First-principles data

1. SiH3SiH2 adsorbed on the Mo(110) surface precovered with 8.0 × 10^14 O atoms/cm², supercell area of 1.12 nm²: rev-vdW-DF2 (remark: the layer rearranges into a higher form than its reference, and a lower one may exist; an adsorbate has partly split) shortest bond from adsorbate Si to surface Mo 2.52 Å, shortest bond from adsorbate H to surface Mo 1.85 Å, longest Si-H bond length within the adsorbate 1.71 Å, Si-Si bond length within the adsorbate 2.74 Å